DFT results

[r²SCAN with HSE06 band edges] Mg2O4Si in P-3m1, trigonal, vacant Mg site (Va_Mg), site 3f at 0.5 0 0.5: emission width at 300 K (electron capture at charge -1) = 0.81 eV
[r²SCAN with HSE06 band edges] Bi6HfO16P2 in C2, monoclinic: p type limit above valence band = 1.31 eV, n type limit below conduction band = 0.90 eV
[r²SCAN+U] NbVO4 (niobium vanadium oxide) in I4_1md, tetragonal, (310) face, top layer 2 O, then 2 O, NbV and 2 O and, on the other side, top layer 2 O, then NbV: mean surface energy = 1.17 J/m², filled surface states above valence top = 0.64 eV, mean tensile surface stress averaged over directions = 0.7 N/m
[DFT-HSE06] zincblende AsGa, Si–Te defect pair (Si_As–Te_As): binding energy (positive if they attract) (Si_As(-1) + Te_As(+1) → Si_As–Te_As(0)) = 0.29 eV